Simulation summary

Task: estimate the HSE06+D3 result for Cr$_2$Sn$_2$S$_5$ [P2/c].
Answer: ΔH$_f$ -0.85 eV/atom

Q: What does HSE06 hybrid DFT give for ZnHf$_2$O$_5$ [Cc]?
A: The theoretical energy gap is 5.78 eV.

Task: estimate the r2SCAN meta-GGA result for Y$_4$GaN$_5$ [P2/m].
Answer: theoretical energy gap 0.97 eV

Task: estimate the r2SCAN meta-GGA result for Li$_2$CrNbV$_2$O$_8$ [C2/c].
Answer: density 4.38 g/cm^3, signed distance to the hull of all other phases (positive above) 32 meV/atom and cohesive energy 5.84 eV/atom